DFT results

Crystal, Symmetry, Functional, Shortest distance from Pd to its first shell of neighbours [Å], Longest distance from Pd to its first shell of neighbours [Å]
Au4Hf2Pd3, C2/m, DFT-r2SCAN, 2.747, 2.998
Ag3Pd2Sn, C2, DFT-r2SCAN, 2.787, 2.955
Sc2PdSi2, C2/m, DFT-r2SCAN, 2.416, 2.541